Computed values

reaction SnH₂(NH₂)(g) + e⁻ → SnH(NH₂)⁺(g) + H(g) + 2e⁻
functional: r²SCAN-D4//ωB97X-D3(BJ)
remark: not checked against measurements
reaction threshold energy from thermochemistry at 0 K: 9.99 eV

decomposition of surface-bound Ir(C₂H₅)Cl₂ to surface-bound Ir(C₂H₄)Cl₂ and hydrogen adatom on Ir(111)
functional: harmonic transition-state theory on optB88-vdW//rev-vdW-DF2
remark: the same calculation in rev-vdW-DF2 missed its lab check on barriers; further bonds break past the saddle
lg(k_fwd/s⁻¹) at 200 °C: 12.9
lg(k_fwd/s⁻¹) at 300 °C: 12.8
lg(k_fwd/s⁻¹) at 400 °C: 12.8
300 °C reverse rate constant per site at unit coverages, log10(k/s⁻¹): 9.8

a free-standing (112) film of 8 cation layers cut from tetragonal (P42/nmc) HfO2, indexed on a 3.6 × 3.6 × 5.2 Å cell, with 5 H2O taken up on each face per 36 Å² cell
functional: r²SCAN on r²SCAN+rVV10 geometries
remark: not checked against measurements; the film left that phase as it relaxed, and what it became depends on the search; some molecules are loosely bound and turn easily; sensitive to the arrangement of H
absolute electrostatic potential energy difference between the vacuum regions on either side of the slab: 0.01 eV

amorphous In-Ga-Zn-O (In:Ga:Zn = 2:1:2), O atom (bonded to 2 In, 1 Ga and 1 Zn; 3.85 Å from the defect) at an O vacancy (charge +2; the missing O was bonded to 2 In, 1 Ga and 1 Zn; nearest metals Ga at 2.1 Å, Zn at 2.4 Å, In at 2.4 Å, In at 2.6 Å and Ga at 3.2 Å)
functional: HSE06 on r²SCAN geometries
remark: such values missed their lab check; a learned potential made the glass
oxygen-17 quadrupolar coupling C_Q: -1.87 MHz

beta-silicon nitride (P6₃/m), Ir_Si center, net spin 0 μB at charge -3 and 1 μB at charge -4
functional: HISS
remark: a lower electronic state was found; an unsure charge correction; such barriers missed their lab check, and real ones can be far lower
electron capture barrier Eb (classical, CCD, initial charge state q = -3): 0.05 eV
Marcus barrier height for electron trapping at the defect with charge -3: 0.01 eV

4H-SiC (P63mc), Mn on Si's site, 4H polytype, charge +1, spin 1, on the hexagonal site of Si, about C3v symmetry, nucleus: Mn with 4 C at 1.91 to 1.92 Å, part of the defect and with the most spin
functional: r²SCAN on HSE06 geometries
remark: may be spin-contaminated
site spin magnetisation (Voronoi-cell integration): 2.329 electrons

gaseous NHNH, 10 Pa in 100 Pa of N2
functional: unimolecular rate theory on PBE0-D3(BJ)
remark: the same calculation in ωB97M-V missed its lab check on main-group rates; faster routes may be missing
log10 of the upper limit to the total single-step unimolecular decomposition rate in s⁻¹ at 100 °C: -24.3
log10 of the upper limit to the total single-step unimolecular decomposition rate in s⁻¹ at 200 °C: -17.1
log10 of the upper limit to the total single-step unimolecular decomposition rate in s⁻¹ at 300 °C: -12.3
log10 of the upper limit to the total single-step unimolecular decomposition rate in s⁻¹ at 400 °C: -9.0

gaseous VOF⁺, doublet, cation of: fluorooxovanadium
functional: ωB97X-D3(BJ)
harmonic wave number ν̃ of vibration 1 of 3 in order of increasing energy: 262 cm^-1
harmonic wave number ν̃ of vibration 2 of 3 in order of increasing energy: 826 cm^-1
harmonic wave number ν̃ of vibration 3 of 3 in order of increasing energy: 1231 cm^-1

Br + Tc system (two neutral atoms in free space), lowest electronic state found, relative to the separate atoms
functional: scalar-relativistic PBE0
remark: not checked against measurements
E_int at R = 1.3 Å: 46.31 eV
E_int at R = 1.4 Å: 29.26 eV
E_int at R = 1.5 Å: 18.02 eV
E_int at R = 1.6 Å: 10.23 eV
E_int at R = 1.8 Å: 1.681 eV
E_int at R = 2 Å: -1.849 eV

titanium disilicide (TiSi₂) (Cmcm), H at a vacancy trap on the Si sublattice, the lowest of the inequivalent Si sites
functional: RPBE on rescaled r²SCAN geometries
remark: not checked against measurements
log10 of the vacancy-to-host-atom ratio at which half of the hydrogen is trapped at 100 °C: -14.1
log10 of the vacancy-to-host-atom ratio at which half of the hydrogen is trapped at 400 °C: -8.0
log10 of the vacancy-to-host-atom ratio at which half of the hydrogen is trapped at 800 °C: -5.1

gas-phase EI fragmentation pathway BF(NH₂)₂ + e⁻ → B(NH₂)₂ + F⁺ + 2e⁻
functional: ωB97M-V//ωB97X-D3(BJ)
remark: not checked against measurements
reaction threshold energy from thermochemistry at 0 K: 24.70 eV

monoclinic gallium(III) oxide, Sr_Ga center, charge -1, on the Ga site with 6 O at 1.94 to 2.07 Å, atom: O with 2 Ga at 1.78 Å and 1 Sr at 2.26 Å, 2.3 Å from the defect
functional: HSE06 ΔSCF on r²SCAN geometries
remark: such values missed their lab check
ΔEB(O 1s) relative to the same site in the perfect lattice: -1.24 eV
O 1s XPS chemical shift vs. the mean of all oxygen sites in the defect-free crystal: -1.11 eV

Σ67 (337)[1-10] symmetric tilt grain boundary in rock-salt TiN
functional: DFT (PBEsol)
remark: not checked against measurements
W_sep (work of separation): 3.11 J/m^2

gaseous SiHFCl2, name: dichlorofluorosilane
functional: binary-encounter-Bethe (BEB) theory on Hartree-Fock orbitals with an ωB97M-V threshold
remark: not checked against measurements
electron energy at the peak of the ionisation cross section: 78 eV

one additional F atom incorporated in an amorphous TiSi matrix, in one cell, at the most stable site, with nearby atoms Ti 2.07, Ti 2.12, Ti 2.13, Ti 2.16 Å away, without zero-point energy
functional: DFT (r2SCAN)
remark: not checked against measurements; a site's energy may be too low, if the glass itself settled; a most stable site has a host atom moved to another place, and a lower one may have been missed; a learned potential made the glass
solution energy E_sol at the lowest-energy site (per atom, referenced to F₂ gas): -3.32 eV

oxygen vacancy in TiN(001)/amorphous Al₂O₃/TiN(001) capacitor stack with 5.2 nm⁻² of additional oxygen, 7.7 Å from the electrode's outer plane at interface 2, in the amorphous Al2O3, at a site bonded to 4 Al, 8.6×10¹³ per cm²
functional: DFT (r2SCAN)
remark: one site in one model; only metastable here
equilibrium defect charge state at the electrode's Fermi level: 2 e
Bader electron transfer from the defect to the electrode: 0.72
shortest Al-Al distance across the vacancy: 2.92 Å

rhodium silicide (RhSi) (P2₁3), freestanding [111]-oriented nanowire, 0.64 nm in diameter,, 20 atoms per repeat, as Rh10Si10
functional: PBEsol + non-self-consistent spin-orbit coupling on rescaled r²SCAN geometries
N(EF) (with broadening, EF within the gap): 0.204 states/(eV atom)

nickel monoaluminide (NiAl) (Pm-3m), Ru substituting for Al at the (112) antiphase boundary, with a shift of 1/2[11-1]
functional: PBEsol on r²SCAN geometries
remark: not checked against measurements; may be too low, as whole planes slid
E_seg at the site nearest the fault plane, negative for binding: -0.874 eV

surface decomposition of Mo(CH₂CCH₂)* to Mo* + CH₂CCH₂* over Mo(321)
functional: harmonic transition-state theory on optB88-vdW//rev-vdW-DF2
remark: the same calculation in rev-vdW-DF2 missed its lab check on barriers
lg(k_fwd/s⁻¹) at 200 °C: 3.8
lg(k_fwd/s⁻¹) at 300 °C: 5.4
lg(k_fwd/s⁻¹) at 400 °C: 6.4
300 °C reverse rate constant per site at unit coverages, log10(k/s⁻¹): 6.0

decomposition of surface-bound Al(CH₃)Cl₂ to surface-bound Al(CH₃)Cl and chlorine adatom on Ru(0001)
functional: harmonic transition-state theory on rev-vdW-DF2
remark: this method missed its lab check on barriers; a bond is so stretched that an adsorbate may be little more than its pieces; the path may not begin at the reactant's pose; no saddle, as the path falls straight to the products
lg(k_fwd/s⁻¹) at 200 °C: 10.7
lg(k_fwd/s⁻¹) at 300 °C: 11.0
lg(k_fwd/s⁻¹) at 400 °C: 11.2

nitrogen substituting for oxygen in amorphous InGaZnO₄ generated with a cooling rate of 3 K/ps, at an O site originally bonded to Ga at 1.85 Å, Zn at 2.03 Å, Zn at 2.07 Å, Zn at 2.09 Å
functional: HISS
remark: a learned potential made the glass; not checked against measurements, and a related check on crystals missed; a single hole may be bound too weakly; one site in one model; includes a lasting rearrangement of the glass
effective correlation energy U_eff: -0.04 eV

Cl + Ag system (two neutral atoms in free space), lowest electronic state found, relative to the separate atoms
functional: scalar-relativistic PBE0
remark: not checked against measurements
E_int at R = 0.25 Å: 8482.9 eV
E_int at R = 0.3 Å: 5650.8 eV
E_int at R = 0.35 Å: 3898.4 eV
E_int at R = 0.4 Å: 2719.9 eV
E_int at R = 0.45 Å: 1954.9 eV
E_int at R = 0.5 Å: 1443.5 eV

La-substituted m-phase ZrO₂ (P21/c) with a La cation fraction of 18.8% and a compensating O-vacancy fraction of 4.69%, stress-free, one quasi-random Zr26La6O61 cell
functional: r²SCAN+rVV10
calculated density: 5.871 g/cm³
effective polar phonon frequency: 306 cm^-1

(101)-oriented α-cristobalite SiO₂ with a single-silanol surface concentration of 4.9 × 10¹⁴ cm⁻², C atom (in C4H10AlO4; bonded to 2 H, O and Al) of the adsorbed product of the step O-AlMe(OiPr)* + O3 → O-Al(OiPr)(CH2-OOOH)* (earlier: AlMe2(OiPr) monomer binds at O-H and loses Me as CH4), coverage 0.61 per nm²
functional: HSE06 ΔSCF on r²SCAN+rVV10 geometries
remark: its lab check passed, but had no case like this; the product may have lower forms
carbon 1s ionisation energy referred to the adsorbate-free surface's vacuum level after calibration against a single measured line: 291.13 eV